First-principles data

Q: What does r2SCAN give for Sc2MgCo5B2 (P4/mbm)?
A: The scandium 3d density of states at the Fermi energy per eV per scandium atom is 0.42, the cobalt 3d density of states at the Fermi energy per eV per cobalt atom is 0.45 and the boron 2p density of states at the Fermi energy per eV per boron atom is 0.14.

Task: estimate the r2SCAN result for TiGaAl (I41/amd, tetragonal).
Answer: n(Ti 3d) per atom summed over filled states 3.1, occupied Ti 3d band centre relative to EF -1.79 eV, n(Ga 4s) per atom summed over filled states 1.1, occupied Ga 4s band centre relative to EF -6.86 eV, n(Ga 4p) per atom summed over filled states 2.2 and occupied Ga 4p band centre relative to EF -4.06 eV

Task: estimate the r2SCAN result for half-Heusler ZrCoSn.
Answer: zirconium 4d density of states at the Fermi energy per eV per zirconium atom 0.94, cobalt 3d density of states at the Fermi energy per eV per cobalt atom 1.43, tin 5s density of states at the Fermi energy per eV per tin atom 0.015 and tin 5p density of states at the Fermi energy per eV per tin atom 0.41

Q: What does r2SCAN give for Hf3Zr5N2 (Ibam)?
A: The minimum Hf–N interatomic distance is 2.20 Å, the minimum Zr–N interatomic distance is 2.26 Å and the shortest Zr–Zr distance is 3.14 Å.